Simulation summary

When single W atom on freestanding graphene with a V3 defect is calculated with HSE06+rVV10 on r2SCAN+rVV10 geometries (remark: the same calculation in r2SCAN+rVV10 missed its lab check), the binding strength at the deepest site, measured from the isolated atom (positive if bound) is 9.96 eV and the energy relative to an adatom on the pristine sheet at its deepest site is -9.41 eV.
When a Si atom occupying a Ti lattice site in cubic TiSrO<sub>3</sub> is calculated with r2SCAN with HSE06 band edges + a polaron self-interaction correction (remark: a charge may not be stable), the zero-phonon transition energy for electron capture by the q = +1 defect is 2.67 eV, the E<sub>rel</sub> (e⁻ capture at q = +1) is 1.07 eV, the average phonon energy ⟨ħω⟩ for electron trapping at a defect of charge +1 is 60 meV, the Huang–Rhys factor S (lower bound, electron capture, q = +1) is 17.8, the classical electron capture barrier for charge state +1 is 0.59 eV and the PL FWHM (300 K, electron capture, initial charge +1) is 0.66 eV.
We ran HSE06 on r2SCAN+rVV10 geometries on cobalt-doped ZrO<sub>2</sub> in the polar Pca2_1 phase, Co on 6.25% of cation sites with compensating V_O on 3.12% of O sites (zero stress, single Zr<sub>30</sub>Co<sub>2</sub>O<sub>62</sub> SQS, homogeneous polarization switching via Pbcm, O ions crossing the cation planes) (remark: not checked against measurements) and found that its polarization reversal barrier is 146.9 meV per formula unit.
We ran r2SCAN+rVV10 on the reaction SiHCl(g) → SiHCl* (addition to dangling bonds; the Si atom bridges the two sites) at two neighbouring atoms of a step's edge (bare Si and bare Si) on otherwise H-saturated Si(001)(2×1) containing SB steps without rebonding (periodic surface cell, 4.73 nm²) and found that its ΔE<sub>ZPE</sub> of the product state, referenced to the separated reactants is 0.11 eV.
We ran DFT-r2SCAN on self-trapped holes (a peroxide at charge +2) in amorphous In-Ga-Zn oxide (In:Ga:Zn = 2:3:1) (charge +2, as a peroxide ion, with O bonded to Ga at 1.92 Å, Ga at 2.01 Å, and O bonded to Ga at 1.92 Å, Zn at 2.15 Å) (remark: a learned potential made the glass; the holes would rather be in the valence band) and found that its d_O–O is 1.489 angstrom, its highest local vibrational mode frequency of the defect (harmonic, frozen host) is 848 cm^-1 and its mean Bader atomic charge Q<sub>B</sub> of the specified O atoms is -0.71 e.
We ran rev-vdW-DF2 on Rh(CH<sub>2</sub>CHCH<sub>2</sub>)<sub>2</sub> adsorbed on the Al/Rh termination of RhAl(110) (remark: this method missed its lab check) and found that its energy of formation from Rh(s), CH<sub>4</sub>(g) and H<sub>2</sub>(g) is 5.02 eV.
We ran DFT-PBEsol on the band of the O-C stretch of CH3 bonded to O (mixed with the skeletal bend at Ru bonded to O and 9 Ru; one mode per cell) at the reacting site before the step OMe* + H* → MeOH (earlier: MeOH dissociates at a bond to H) on uncovered (0001) face of ruthenium (supercell cross-section 1.0 nm²) (remark: such values missed their lab check in r2SCAN+rVV10) and found that its harmonic vibrational wavenumber ν̃ is 1008 cm^-1.
When a Zn atom (neighbours O at 1.93, 1.95, 1.98 and 2.06 Å; nearest metal Zn at 2.88 Å) in amorphous multicomponent oxide with In, Ga and Zn cations in a mole ratio of 5:1:3 (pristine, quenched model 3) is calculated with LAK ΔSCF on r2SCAN geometries (remark: not checked against measurements; a learned potential made the glass), the Zn 2p core-level binding energy shift relative to the Zn average in the defect-free film is -0.05 eV.